Simulation summary

formula, symmetry, case, theory, remark, wavenumber of the lowest-lying optical phonon at the Brillouin zone centre (negative if imaginary) [cm^-1]
Ca2AgBr5, "C2/c, No. 15", -, PET-OMat-S (machine-learned potential), -, -40.74
ScAu2Ga4, R-3m, -, SevenNet-0 (machine-learned potential), doubtful: it relaxed to a cell whose proportions differ from the given one's by over 8%, 32.63
GeSi8C, R3m, -, DFT-r2SCAN, -, 75.19
V2TiC2, "R-3m, No. 166", -, DFT-PBEsol, -, 163.6
Mg2CdSn2Te5, R3m, -, PET-MAD-S 1.6 (machine-learned potential), -, -25.01
NiSn, P63/mmc, -, optB88-vdW, -, 132.9
ordered In0.5Al0.5Bi, "R3m, No. 160", at the lattice parameters of InAlSb2, DFT-r2SCAN, -, 14.29
ordered CdS0.25Se0.75, "R3m, No. 160", (0001)-plane biaxial strain: -2%, DFT-PBEsol, -, 26.34